Calculated properties

We ran mBEEF on cubic antiperovskite Ba3SnO (biaxially strained by +3.6% in the (110) plane) and found that its energy relative to the unstrained cell is 19.01 meV/atom and its mean in-plane stress, positive in tension is 2.638 GPa. When MgZnSiAl2 (space group I4mm) (uniaxial [110] strain of +1%) is calculated with SevenNet-0 (machine-learned potential), the energy relative to the unstrained cell is 0.312 meV/atom and the uniaxial stress, positive in tension is 0.558 GPa. We ran DFT (PBEsol) on Ni2AgCu5 (space group C2/m) (biaxially strained by +2% in the (010) plane) (remark: doubtful) and found that its energy relative to the unstrained cell is 8.020 meV/atom. When Ta2V3W (space group R-3m) ((11-20)-plane biaxial strain: +2%, cell clamped out of plane) is calculated with DFT (PBEsol), the energy relative to the unstrained cell is 18.61 meV/atom and the mean in-plane stress, positive in tension is 9.573 GPa. When ordered Si0.125Ge0.875 (space group P-4m2) (uniaxial [001] strain of -3%) is calculated with Tersoff (force field), the energy relative to the unstrained cell is 7.175 meV/atom and the uniaxial stress, positive in tension is -3.370 GPa. When MgZnO2 (space group P3m1) (+3% uniaxial strain along [11-20]) is calculated with DFT (r2SCAN), the energy relative to the unstrained cell is 4.207 meV/atom and the uniaxial stress, positive in tension is 3.735 GPa. We ran GFN1-xTB (tight binding) on In5GaAl2N2P6 (space group Cm) (uniaxial [001] strain of +2%) and found that its energy relative to the unstrained cell is 2.193 meV/atom and its uniaxial stress, positive in tension is 1.637 GPa. When Zr2TiPd2Ni2As4 (space group Pm) ((001)-plane biaxial strain: +3%, cell clamped out of plane) is calculated with DFT (r2SCAN), the energy relative to the unstrained cell is 25.89 meV/atom and the mean in-plane stress, positive in tension is 7.834 GPa.